Computed values

Task: estimate the r²SCAN+rVV10 result for ordered Cd0.2Zn0.8S0.4Te0.6 in No. 8.
Answer: effective mass of electrons 0.14 m_e

Task: estimate the DFT-PBEsol result for ordered Sr2Zn0.5Cd0.5As2 in No. 8 (lattice parameters set to Ca4ZnCdAs4 values).
Answer: frequency of the lowest Γ-point optical mode (negative values denote imaginary frequencies) 75.48 cm^-1

Q: What does PET-OMat-S (machine-learned potential) give for Al2Tl2SSe3 in P3m1 (-3% biaxial strain in the (0001) plane)?
A: The frequency of the lowest Γ-point optical mode (negative values denote imaginary frequencies) is 26.25 cm^-1.

Q: What does DFT-PBEsol give for AgTl4AlSe8 in No. 111 (lattice parameters set to AgIn4AlSe8 values)?
A: The theoretical band gap E_g is 0.00 eV.

Q: What does PET-OMat-S (machine-learned potential) give for Mg2PdNi in No. 123?
A: The frequency of the lowest Γ-point optical mode (negative values denote imaginary frequencies) is 101.6 cm^-1.

Task: estimate the DFT (LDA) result for Cs4TlBr5 in I4.
Answer: orientationally averaged electronic relative permittivity ε_r,∞ 2.926, n_∞ (orientational average) 1.711, birefringence (n_e − n_o) -0.007 and frequency of the lowest Γ-point optical mode (negative values denote imaginary frequencies) 25.61 cm^-1

Q: What does SOGGA11 give for CaRuAl2 in P4/mmm?
A: The electronic density of states near the Fermi level (within about 0.2 eV) is 0.349 states/eV per atom, the mean magnitude of the group velocity on the Fermi surface is 4.685 10⁵ m/s, the Hill-averaged shear modulus G_H is 52.59 GPa, the Young's modulus E in the Hill approximation is 126.8 GPa, the single-crystal elastic constant C11 is 163.4 GPa and the single-crystal elastic constant C12 is 41.52 GPa.

Task: estimate the MACE-MPA-0 (machine-learned potential) result for Nb3Mn2Fe in No. 123.
Answer: B_0 210 GPa

Task: estimate the hybrid DFT (HSE06) result for MgMn5SSe5 in No. 8 (lattice parameters set to Ca5MgSSe5 values).
Answer: theoretical band gap E_g 1.32 eV

Task: estimate the DFT (r2SCAN) result for Mg5SeTe4 in I-4m2 (-3% biaxial strain in the (001) plane).
Answer: average volume per atom 31.5 A^3/atom

Task: estimate the WC result for Ca3Hf3Sb2P4 in No. 2.
Answer: formation energy -1.12 eV atom⁻¹

Task: estimate the SevenNet-0 (machine-learned potential) result for Sn3Si5 in I-42m.
Answer: formation energy 0.14 eV atom⁻¹

Q: What does DFT (r2SCAN) give for FrRbAg2Te2 in No. 164 (1.5 GPa)?
A: The average volume per atom is 34.8 A^3/atom.

Task: estimate the DFT (LDA) result for InGaY4N6 in Cm (remark: doubtful: it includes the strain energy of another functional's geometry).
Answer: formation energy -1.38 eV atom⁻¹

Task: estimate the DFT (r2SCAN) result for AgSn4 in No. 139.
Answer: frequency of the lowest Γ-point optical mode (negative values denote imaginary frequencies) -34.94 cm^-1

Q: What does DFT (r2SCAN) give for CsO in Cmce (+1.5% uniaxial strain along [010])?
A: The frequency of the lowest Γ-point optical mode (negative values denote imaginary frequencies) is 35.30 cm^-1, the orientationally averaged electronic relative permittivity ε_r,∞ is 3.020 and the n_∞ (orientational average) is 1.738.